Simulation summary

crystal & space group & theory & result \\
\hline
CdSb2Se4 & C2/m & r2SCAN+rVV10 & hole effective mass along [010] 0.46 m_0; hole effective mass m$_h$* at 17° from [001] 0.55 m_0; effective hole mass along a direction tilted 17° from the normal to the b–c plane 1.1 m_0 \\
trigonal scandium tellurate & #150 & r2SCAN & m* of holes parallel to the (001) plane 10 m_0; c-axis hole effective mass 12 m_0 \\
tetragonal Ba$_3$Hf$_2$O$_5$S$_2$ & #139 & r2SCAN & m* of holes parallel to the (001) plane 0.71 m_0; c-axis hole effective mass 31 m_0 \\
Ag2GeTeS2 & Imm2 & r2SCAN+rVV10 & hole mass along the a-axis 0.16 m_0; c-axis hole effective mass 0.67 m_0; hole effective mass along [010] 11 m_0 \\
orthorhombic KLaMgS$_3$ & #62 & r2SCAN+rVV10 & hole mass along the a-axis 0.63 m_0; hole effective mass along [010] 1.4 m_0; c-axis hole effective mass 9.5 m_0 \\
CuAsS2 & Pna21 & r2SCAN & c-axis hole effective mass 0.76 m_0; hole mass along the a-axis 1.1 m_0; hole effective mass along [010] 6.2 m_0 \\
orthorhombic RbLuMgSe$_3$ & #63 & r2SCAN+rVV10 & hole mass along the a-axis 0.49 m_0; hole effective mass along [010] 2.2 m_0; c-axis hole effective mass 2.6 m_0 \\
monoclinic hafnium pentatelluride & #8 & r2SCAN+rVV10 & hole effective mass m$_h$* at 2° from [100] 0.16 m_0; hole effective mass along [010] 0.40 m_0; hole effective mass at 2° from the normal to the ab plane 4.1 m_0 \\